ScNbMo₂ (#225) by r2SCAN → mean atomic volume 17 A^3/atom
CuCoCr$_2$Te$_6$ (R3m) by r2SCAN+rVV10 (remark: the magnetic order is undecided) → largest site-resolved magnetic moment 3.13 μB, saturation magnetization 0.29 T, magnitude of the spin polarisation of the Fermi-level density of states 37 %, E(lowest non-FM order) − E(FM) 0.0 meV per magnetic atom
silver indium selenide (P3m1), (01$\bar{1}$1)-oriented surface by r2SCAN+rVV10 → surface energy σ 0.4 J/m^2
Sr5O4 (R-3m) by r2SCAN → magnetic moment 0.0 μ_B/atom
CsInO$_2$ (I$\bar{4}$2d) by derived from AFQMC on cohesion (with the RPA's size correction) → cohesive energy gain due to electron correlation 1.83 eV per atom
Rb$_2$AuBi (Cmcm) by diffusion Monte Carlo on cohesion (with LDA's fixed nodes) → DMC cohesive energy 2.26 eV per atom
Zr$_3$PtB$_3$ (Cmmm) by r2SCAN → magnetic moment 0.0 μ_B/atom
Sc5MgSi (P21/m) by r2SCAN → calculated density 2.85 g/cc, decomposition energy ΔE$_d$ (compound minus competing phases) 92 meV/atom, cohesive energy per atom 4.02 eV per atom, D(E$_F$) 0.90 per eV per atom
NbV4CrAu2 (P-4m2), (211) surface by r2SCAN → surface energy σ 2.3 J/m^2
AuCr$_2$SbO$_4$ (P3) by r2SCAN+U+rVV10 → largest site-resolved magnetic moment 2.40 μB, saturation magnetization 0.00 T, magnitude of the spin polarisation of the Fermi-level density of states 1 %, E(lowest non-FM order) − E(FM) -65 meV per magnetic atom
AuGa3O6 (P2/m) by r2SCAN → formation enthalpy -1.5 eV per atom
LaPdBi (F-43m) by r2SCAN → magnetic moment 0.0 μ_B/atom
NaCoH$_4$ (Cmcm) by r2SCAN → calculated density 3.00 g/cc, decomposition energy ΔE$_d$ (compound minus competing phases) 92 meV/atom, cohesive energy per atom 2.60 eV per atom
SrAu$_3$Al$_4$ (P4/mmm) by r2SCAN → mean atomic volume 20 A^3/atom
Li$_3$SrCuTe$_3$ (R3m) by r2SCAN+rVV10 → shear elastic modulus 22 GPa, Young's modulus 56 GPa
Cr$_2$SiSe$_5$ (P2$_1$/m) by r2SCAN+rVV10 (remark: the magnetic order is undecided) → magnetic moment 0.0 μ_B/atom
Cs4K4CrO5(N3)3F (P1) by r2SCAN+rVV10 → mean atomic volume 21 A^3/atom
Co$_3$Si$_5$ (Cmcm) by r2SCAN → calculated density 5.52 g/cc, decomposition energy ΔE$_d$ (compound minus competing phases) 19 meV/atom, cohesive energy per atom 5.09 eV per atom, D(E$_F$) 0.17 per eV per atom
Hg$_3$As$_4$O$_{12}$Cl$_2$ (P$\bar{1}$) by r2SCAN+rVV10 → mean atomic volume 15 A^3/atom
Cu$_2$TiO$_4$ (P$\bar{1}$) by r2SCAN → mean atomic volume 10 A^3/atom
CaCuMgVSe4 (P4/nmm) by r2SCAN → mean atomic volume 21 A^3/atom
Tl$_2$MoO$_6$ (Pbcn) by r2SCAN → formation enthalpy -1.4 eV per atom
HgBeO$_2$ (P1) by r2SCAN+rVV10 → formation enthalpy -1.7 eV per atom
Mn$_2$Ni$_4$Al$_3$ (I4/mmm), (001)-oriented surface by r2SCAN → surface energy σ 1.6 J/m^2